DFT results

formula, case, theory, remark, ground-state partial charge on Si from Bader analysis [e], "Bader charge on Si in the core-hole state, including the charge of the hole [e]"
"bare NiSi(010), in the setting Pnma, whose b is the shortest axis", "surface Si atom (bonded to 4 Ni, and to O of the adsorbate; level with the adsorbate-free surface's top heavy atom) beside intact adsorbed O2, coverage 0.89 per nm²", r2SCAN on r2SCAN+rVV10 geometries, "the thin slab distorts; the surface is metastable, as it has a lower form; at best metastable, as a reacted form is lower", 1.12, 0.45